Calculated properties

| Crystal | Symmetry | Case | Functional | Remark | Result |
|---|---|---|---|---|---|
| K₂O₆BrCl | R3m, #160 | substitutional Se impurity at the Cl site, 1/4 substitution | DFT (LDA) | - | net spin magnetic moment per cell 1 μ_B; max. atomic spin moment ms 0.264 μ_B |
| Al₄In₄ScY₃N₁₂ | P3m1, #156 | substitutional C impurity at the N site (site 4 of 6), 1/12 substitution | LAK | doubtful | net spin magnetic moment per cell 1 μ_B |
| Mo2S2SeTe | P3m1 | Al substituting for Mo (site 4 of 4), 1 in 12 | vdW-DF | doubtful | net spin magnetic moment per cell 0.422 μ_B; max. atomic spin moment ms 0.163 μ_B |
| β-Si₃N₄ | P6₃/m, #176 | substitutional C impurity at the N site (site 1 of 2), 1/16 substitution | DFT (LDA) | doubtful: the moment doesn't fit the electron count, so bands are partly filled on this k-mesh | net spin magnetic moment per cell 0.500 μ_B; max. atomic spin moment ms 0.260 μ_B |
| Zr3GeO8 | I-42m | neutral Zr vacancy (8-fold site), 24-atom cell | DFT-PBEsol | - | net spin magnetic moment per cell 4 μ_B; max. atomic spin moment ms 0.544 μ_B |
| ordered WSe₁.₂₅Te₀.₇₅ | P3m1, #156 | substitutional Bi impurity at the Se site (site 3 of 5), 1/15 substitution | DFT-r2SCAN | doubtful: the moment doesn't fit the electron count, so bands are partly filled on this k-mesh | net spin magnetic moment per cell 0.567 μ_B; max. atomic spin moment ms 0.120 μ_B |
| GaInPAs | Pmm2, #25 | neutral As vacancy, calculated in a cell of 32 atoms | DFT-r2SCAN | - | net spin magnetic moment per cell 1 μ_B; max. atomic spin moment ms 0.069 μ_B |
| RuGe | Pm3̄m, #221 | substitutional Pd impurity at the Ru site, 1/16 substitution | mBJ | doubtful | net spin magnetic moment per cell 0.222 μ_B; max. atomic spin moment ms 0.095 μ_B |
| antiperovskite TlY₃C | Pm3̄m, #221 | neutral Y-on-Tl antisite defect, calculated in a cell of 40 atoms | PBE0 | - | net spin magnetic moment per cell 2 μ_B; max. atomic spin moment ms 0.704 μ_B |
| Cd2V2O7 | C2/m | N substituting for O (site 1 of 3), 1 in 21 | DFT-PBE | - | net spin magnetic moment per cell 1 μ_B; max. atomic spin moment ms 0.435 μ_B |
| In₄PN₃ | P4̄3m, #215 | neutral N vacancy, calculated in a cell of 32 atoms | DFT-PBEsol | doubtful: the moment doesn't fit the electron count, so bands are partly filled on this k-mesh | net spin magnetic moment per cell 0.852 μ_B; max. atomic spin moment ms 0.075 μ_B |
| SnTiS₃Se | P3m1, #156 | neutral Ti-on-Sn antisite defect (next to 6 S), calculated in a cell of 36 atoms | DFT (LDA) | - | net spin magnetic moment per cell 0.000 μ_B; max. atomic spin moment ms 0.000 μ_B |
| β-Li₃PO₄ | - | substitutional Si impurity at the P site, 1/4 substitution | revPBE | - | net spin magnetic moment per cell 1 μ_B; max. atomic spin moment ms 0.135 μ_B |
| ordered HgS₀.₅Se₀.₅ | P3m1, #156 | substitutional Bi impurity at the S site (site 1 of 2), 1/8 substitution | AM05 | doubtful: the moment doesn't fit the electron count, so bands are partly filled on this k-mesh | net spin magnetic moment per cell 0.669 μ_B; max. atomic spin moment ms 0.191 μ_B |
| PbSb2O6-type CaSb2O6 | P-31m | N substituting for O, 2.08% N | DFT-PBE | - | net spin magnetic moment per cell 1 μ_B; max. atomic spin moment ms 0.673 μ_B |
| AuRbO | I4/mmm, #139 | substitutional F impurity at the O site, 25% F substitution | revPBE+D3 | - | net spin magnetic moment per cell 1 μ_B; max. atomic spin moment ms 0.226 μ_B |
| AlGa₂In₃N₆ | P3m1, #156 | neutral N vacancy (next to 4 In), calculated in a cell of 36 atoms | DFT-PBEsol | doubtful: the moment doesn't fit the electron count, so bands are partly filled on this k-mesh | net spin magnetic moment per cell 0.844 μ_B; max. atomic spin moment ms 0.075 μ_B |
| Mg₃SSeTe | P3m1, #156 | substitutional Sb impurity at the Mg site (next to 1 S and 3 Se), 1/12 substitution | SCAN | doubtful | net spin magnetic moment per cell 1 μ_B |
| SnZrS₂Se₂ | P3m1, #156 | substitutional Fe impurity at the Sn site (next to 6 S), 1/6 substitution | DFT (LDA) | doubtful: the moment doesn't fit the electron count, so bands are partly filled on this k-mesh | net spin magnetic moment per cell 1.56 μ_B; max. atomic spin moment ms 1.428 μ_B |
| WO₃ | Pm3̄m, #221 | substitutional N impurity at the O site, 1/24 substitution | RPBE | - | net spin magnetic moment per cell 1 μ_B; max. atomic spin moment ms 0.455 μ_B |
| Sn₂GeSiO₈ | P2, #3 | neutral Sn vacancy (site 1 of 2), calculated in a cell of 48 atoms | RPBE | - | net spin magnetic moment per cell 4 μ_B; max. atomic spin moment ms 0.655 μ_B |
| BaSrZr2O6 | I-42m | N substituting for O (site 1 of 2), 8.33% N | DFT-PBE | - | net spin magnetic moment per cell 1 μ_B; max. atomic spin moment ms 0.489 μ_B |
| Tl₃AsSe₃ | R3m, #160 | substitutional I impurity at the Se site, 1/12 substitution | PW91 | doubtful: the moment doesn't fit the electron count, so bands are partly filled on this k-mesh | net spin magnetic moment per cell 0.892 μ_B; max. atomic spin moment ms 0.103 μ_B |
| alpha-MgH₂ | P4₂/mnm, #136 | neutral Mg vacancy, calculated in a cell of 48 atoms | DFT-r2SCAN | - | net spin magnetic moment per cell 2 μ_B; max. atomic spin moment ms 0.184 μ_B |